DFT results

We ran ωB97M-V/SMD//B3LYP-D4 with no outer waters on [GaCl3(H2O)] in aqueous solution (tetrahedral, singlet) and found that its intrinsic atomic orbital charge on Ga is 0.94 e, its mean intrinsic atomic orbital charge per Cl ligand is -0.40 e, its intrinsic atomic orbital charge on the water ligand is 0.26 e and its intrinsic atomic orbital charge on the most positive H is 0.463 e.
We ran ωB97M-V/SMD//B3LYP-D4 with no outer waters on [Ga(C3H4N2)2(H2O)4]³⁺(aq) (octahedral, singlet, ligand bound by 2 ring N, protonated at ring N ×2; ligand, in any protonation state: pyrazole) and found that its intrinsic atomic orbital charge on Ga is 1.32 e, its mean intrinsic atomic orbital charge per pyrazole ligand is 0.35 e, its mean intrinsic atomic orbital charge per water ligand is 0.25 e and its intrinsic atomic orbital charge on the most positive H is 0.456 e.
When [Ga(OH)4]− in water (tetrahedral, singlet) is calculated with ωB97M-V/SMD//B3LYP-D4 with no outer waters, the intrinsic atomic orbital charge on Ga is 1.33 e, the mean intrinsic atomic orbital charge per hydroxide ligand is -0.58 e and the intrinsic atomic orbital charge on the most positive H is 0.385 e.
We ran ωB97M-V/SMD//B3LYP-D4 with no outer waters on [GaF3(OH)(H2O)2]− in water (octahedral, singlet) and found that its intrinsic atomic orbital charge on Ga is 1.36 e, its mean intrinsic atomic orbital charge per F ligand is -0.69 e, its intrinsic atomic orbital charge on the hydroxide ligand is -0.61 e, its mean intrinsic atomic orbital charge per water ligand is 0.16 e and its intrinsic atomic orbital charge on the most positive H is 0.431 e.
When [Ga(SO3)(H2O)5]+ (solvent: water) (octahedral, singlet, ligand bound by 1 O; ligand, in any protonation state: sulfite) is calculated with ωB97M-V/SMD//B3LYP-D4 with no outer waters, the intrinsic atomic orbital charge on Ga is 1.32 e, the intrinsic atomic orbital charge on the SO3 ligand is -1.28 e, the mean intrinsic atomic orbital charge per water ligand is 0.19 e and the intrinsic atomic orbital charge on the most positive H is 0.452 e.
We ran ωB97M-V/SMD//B3LYP-D4 with no outer waters on aqueous-phase [Ga(CN)(H2O)5]2+ (octahedral, singlet, ligand bound by 1 C; ligand, in any protonation state: cyanide) and found that its intrinsic atomic orbital charge on Ga is 1.27 e, its intrinsic atomic orbital charge on the CN ligand is -0.47 e, its mean intrinsic atomic orbital charge per water ligand is 0.24 e and its intrinsic atomic orbital charge on the most positive H is 0.455 e.
When aqueous-phase [Ga(C6H4NO2)(H2O)4]2+ (octahedral, singlet, ligand bound by 1 carboxyl O and 1 ring N; ligand, in any protonation state: picolinate) is calculated with ωB97M-V/SMD//B3LYP-D4 with no outer waters, the intrinsic atomic orbital charge on Ga is 1.36 e, the intrinsic atomic orbital charge on the picolinate ligand is -0.34 e, the mean intrinsic atomic orbital charge per water ligand is 0.25 e and the intrinsic atomic orbital charge on the most positive H is 0.457 e.
We ran ωB97M-V/SMD//B3LYP-D4 with no outer waters on aqueous-phase [Ga(C2HO4)(H2O)5]2+ (octahedral, singlet, ligand bound by 1 carboxyl O, protonated at carboxyl O; ligand, in any protonation state: oxalate) and found that its intrinsic atomic orbital charge on Ga is 1.40 e, its intrinsic atomic orbital charge on the oxalate ligand is -0.58 e, its mean intrinsic atomic orbital charge per water ligand is 0.24 e and its intrinsic atomic orbital charge on the most positive H is 0.458 e.
We ran ωB97M-V/SMD//B3LYP-D4 with no outer waters on [Ga(C5H5N)(H2O)5]³⁺(aq) (octahedral, singlet, ligand bound by 1 ring N; ligand, in any protonation state: pyridine) and found that its intrinsic atomic orbital charge on Ga is 1.38 e, its intrinsic atomic orbital charge on the pyridine ligand is 0.35 e, its mean intrinsic atomic orbital charge per water ligand is 0.25 e and its intrinsic atomic orbital charge on the most positive H is 0.457 e.
We ran ωB97M-V/SMD//B3LYP-D4 with no outer waters on aqueous-phase [Ga(CH3S)(H2O)5]2+ (octahedral, singlet, ligand bound by 1 thiol S; ligand, in any protonation state: methanethiolate) and found that its intrinsic atomic orbital charge on Ga is 1.15 e, its intrinsic atomic orbital charge on the methanethiolate ligand is -0.30 e, its mean intrinsic atomic orbital charge per water ligand is 0.23 e and its intrinsic atomic orbital charge on the most positive H is 0.451 e.
We ran ωB97M-V/SMD//B3LYP-D4 with no outer waters on aqueous-phase [Ga(C2H3O2)(H2O)5]2+ (octahedral, singlet, ligand bound by 1 carboxyl O; ligand, in any protonation state: acetate) and found that its intrinsic atomic orbital charge on Ga is 1.39 e, its intrinsic atomic orbital charge on the acetate ligand is -0.51 e, its mean intrinsic atomic orbital charge per water ligand is 0.22 e and its intrinsic atomic orbital charge on the most positive H is 0.455 e.
When [Ga(C3H10N2)(H2O)4]³⁺(aq) (octahedral, singlet, ligand bound by 2 amine N; ligand, in any protonation state: 1,3-diaminopropane) is calculated with ωB97M-V/SMD//B3LYP-D4 with no outer waters, the intrinsic atomic orbital charge on Ga is 1.34 e, the intrinsic atomic orbital charge on the 1,3-diaminopropane ligand is 0.69 e, the mean intrinsic atomic orbital charge per water ligand is 0.24 e and the intrinsic atomic orbital charge on the most positive H is 0.453 e.
We ran ωB97M-V/SMD//B3LYP-D4 with no outer waters on aqueous-phase [Ga(NCS)(H2O)5]2+ (octahedral, singlet, ligand bound by 1 N; ligand, in any protonation state: thiocyanate) and found that its intrinsic atomic orbital charge on Ga is 1.37 e, its intrinsic atomic orbital charge on the NCS ligand is -0.59 e, its mean intrinsic atomic orbital charge per water ligand is 0.24 e and its intrinsic atomic orbital charge on the most positive H is 0.454 e.